DFT results

ωB97M-V/SMD//B3LYP-D4 run on Ga(OH)2(H2O)–SbH2 + H3O⁺(aq) (Ga–Sb acid hydrolysis, GaSb cluster model), 1 M etchant, +3 explicit H2O, hydrolytic cleavage (remark: this method missed its lab check; includes the metal's uptake of water; the metal may hold too few waters) finished: electronic energy of the intermediate relative to the separated reactants (with the bond whole and no new group other than water on the metal) = -34.8 kJ/mol, electronic energy of the product complex relative to the separated reactants = -62.8 kJ/mol
ωB97M-V/SMD//B3LYP-D4 run on Si–H oxidation in SiH(SiH3)F–H (Si model cluster) by HO2⁻(aq), 3 more waters included explicitly, 1 mol dm⁻³ etchant, oxidation proceeds stepwise (remark: this method missed its lab check) finished: electronic energy of the intermediate relative to the separated reactants (adduct) = -92.4 kJ/mol, electronic energy of the product complex relative to the separated reactants = -517.4 kJ/mol
ωB97M-V/SMD//B3LYP-D4 run on aqueous Ge-Si oxidation by CH3CO3H (SiGe cluster model: Ge(GeH3)(SiH3)(OH)-SiH3), 3 more waters included explicitly, 1 mol dm⁻³ etchant, oxidation proceeds stepwise (remark: this method missed its lab check) finished: electronic energy of the intermediate relative to the separated reactants (with the bond whole) = -8.5 kJ/mol, electronic energy of the second transition state relative to the separated reactants (Ge-O forms, Ge-Si breaks and O-O breaks) = 9.9 kJ/mol
ωB97M-V/SMD//B3LYP-D4 run on aqueous cleavage of the Si-O bond of SiF-O at a corner of the cube Si8O12, whose other corners bear H (a cluster model of SiO2) by H3PO4, 3 added explicit waters, c(etchant) = 1 mol/L, along the associative path (remark: this method missed its lab check) finished: electronic energy of the intermediate relative to the separated reactants (adduct) = -17.1 kJ/mol, electronic energy of the second transition state relative to the separated reactants (Si-O breaks and 2 H transfers) = 14.9 kJ/mol